{"formula": "Y2ScN3", "sg": "P-3m1", "xc": "DFT (r2SCAN)", "K0 [GPa]": 181}
{"formula": "IrBaSb2", "sg": "#63", "xc": "DFT (r2SCAN)", "K0 [GPa]": 70}
{"formula": "AlBiO3", "sg": "#14", "xc": "r2SCAN+rVV10", "K0 [GPa]": 68}
{"formula": "Ho2Ni2Cu", "sg": "Immm", "xc": "DFT (r2SCAN)", "K0 [GPa]": 104}
{"formula": "Hf3MgN4", "sg": "#194", "xc": "DFT (r2SCAN)", "K0 [GPa]": 231}
{"formula": "ScBe3Zn3Mg2LiSe10", "sg": "#6", "xc": "DFT (r2SCAN)", "K0 [GPa]": 60}
{"formula": "Cs3VMo2S6O24", "sg": "#147", "xc": "r2SCAN+U", "K0 [GPa]": 28}
{"formula": "Zr3C2As2", "sg": "#166", "xc": "DFT-PBEsol", "K0 [GPa]": 165}